Cd2SeTe (space group R3m); DFT-PBEsol (remark: without LO-TO splitting); maximum zone-center phonon frequency (no LO-TO splitting) 176 cm-1
In3Sn (space group I4/mmm); PET-OMat-S (machine-learned potential) (remark: without LO-TO splitting); maximum zone-center phonon frequency (no LO-TO splitting) 100 cm-1
SrTi2HfO6 (space group Imm2); SevenNet-0 (machine-learned potential) (remark: without LO-TO splitting); maximum zone-center phonon frequency (no LO-TO splitting) 575 cm-1
AuAlSe₂, sheet, +3% biaxial strain in its plane; DFT (LDA) (remark: without LO-TO splitting); maximum zone-center phonon frequency (no LO-TO splitting) 385 cm-1